First-principles data

According to DFT-r2SCAN, the O–Ga complex (O(i)–Ga(Ge)) in Ge (at the measured lattice, charge -1, C1 but nearly Cs symmetry, atom: the defect's O, with 2 Ge as neighbours) has a Ge–O–Ge bond angle of 131 degrees.